First-principles data

Task: estimate the r2SCAN meta-GGA result for Mo impurity at the Σ5 (310)[001] symmetric tilt grain boundary in face-centered cubic Rh (substituting on the most open Rh site, one solute atom per 0.91 nm²) (remark: this method missed its lab check).
Answer: ΔE_seg (bulk Rh substitutional reference, negative = exothermic segregation) 0.33 eV